DFT results

We ran r²SCAN on kyanite (Al2SiO5) (P-1, triclinic) and found that its shear modulus is 134 GPa and its Young's modulus is 327 GPa. In the lab, it shows a shear modulus of 96.6 GPa (kyanite, 298 K). In the lab, Al2SiO5 (sillimanite, Pnma) shows a Young's modulus of 236 GPa (single crystal, isotropic average).

We ran r2SCAN+rVV10 on Y2Sc2ZrP3 (Cmcm) and found that its crystallographic density Dx is 4.82 g/cm³, its signed distance to the hull of all other phases (positive above) is 108 meV atom⁻¹, its atomization energy per atom is 5.51 eV per atom and its N(EF) is 0.50 per eV per atom.

When orthorhombic CdFeO3 (Pnma, orthorhombic) is calculated with r²SCAN, the E_f is -1.3 eV per atom.

When tetragonal NaPdZn (I4/mmm, tetragonal) is calculated with r²SCAN, the volume is 20 Å3/atom.

We ran r²SCAN on PdAgGa2 (Pmc21) and found that its volume is 17 Å3/atom.

We ran r²SCAN on trigonal Li4CoFeS4 (P3m1, trigonal) and found that its crystallographic density Dx is 2.80 g/cm³, its signed distance to the hull of all other phases (positive above) is 69 meV atom⁻¹ and its atomization energy per atom is 3.81 eV per atom.

We ran r2SCAN+rVV10 on orthorhombic Al2Se3 (Cmc2_1, orthorhombic) (no spin) and found that its crystallographic density Dx is 4.21 g/cm³ and its atomization energy per atom is 4.10 eV per atom. Experimentally, Al2Se3 (defect wurtzite, P63mc) has a density of 3.91 g/cm³. Experimentally, Al2Se3 (phase not stated) has a cohesive energy of 3.93 eV per atom (heats of formation).

When monoclinic YAu3O6 (C2/m, monoclinic) is calculated with r²SCAN, the volume is 14 Å3/atom.

We ran r²SCAN on rhombohedral ZnSiO2 (R-3m, rhombohedral) and found that its E_f is -2.0 eV per atom.

When CoPd5Ge3 (Amm2) (double counting: fixed, bands: pbesol, kelvin: 600) is calculated with PBEsol+DMFT at 600 K with a fixed double counting, paramagnetic, the calculated paramagnetic-phase band gap from dynamical mean-field theory is 0.0 eV, the DMFT quasiparticle mass enhancement m*/mb is 1.55, the linear specific-heat coefficient γ (DMFT, per f.u.) is 18.2 mJ/(mol K²), the largest long-lived local moment along one axis in paramagnetic DMFT is 0.57 Bohr magnetons and the maximum root-mean-square z component of the instantaneous local moment in DMFT is 1.48 Bohr magnetons.

When tetragonal In2AlN2 (P4_2/mmc, tetragonal) is calculated with r²SCAN, the crystallographic density Dx is 5.19 g/cm³, the signed distance to the hull of all other phases (positive above) is 350 meV atom⁻¹, the atomization energy per atom is 3.94 eV per atom and the N(EF) is 0.26 per eV per atom.

We ran HSE06 on rhombohedral BaGe2Te3 (R-3c, rhombohedral) and found that its calculated minimum direct band gap is 1.78 eV and its calculated electronic band gap Eg with SOC included is 1.28 eV.

When monoclinic AuInMoS4 (P2, monoclinic) is calculated with r2SCAN+rVV10, the magnetic moment per atom is 0.0 μB per atom.

When VGaSi2 (C2) is calculated with r²SCAN (remark: the magnetic order is undecided), the maximum local magnetic moment is 0.71 Bohr magnetons, the magnetisation μ0M is 0.05 T and the absolute DOS spin polarization at EF is 13 %.

We ran r2SCAN+rVV10 on rhombohedral YInMo3O8 (R-3m, rhombohedral) and found that its calculated Eg is 0.4 eV.

When monoclinic LaScC2 (C2/m, monoclinic) (no spin) is calculated with r2SCAN+rVV10, the volume is 17 Å3/atom.